DFT results

(11-20) α-Bi2Mg3 surface (P-3m1), d_slab = 4.7 Å by DFT (PBE) -> surface formation energy 0.34 J/m2
(010) AlGaIn3P5 surface (Imm2), d_slab = 4.0 Å by DFT (PBEsol) -> surface formation energy 0.63 J/m2
(001) Mo2WSi6 surface (C222), d_slab = 13.2 Å by PW91 (remark: doubtful: it includes the strain energy of another functional's geometry) -> surface formation energy 1.89 J/m2
(110) chalcopyrite SnMgAs2 surface, d_slab = 4.3 Å by PBEsol+D3(BJ) (remark: doubtful: it includes the strain energy of another functional's geometry) -> surface formation energy 0.75 J/m2